First-principles data

According to GGA-PBEsol, W [Im-3m] (remark: not checked against measurements) has a formation energy of an W Frenkel pair (isolated vacancy and interstitial) of 13.73 eV.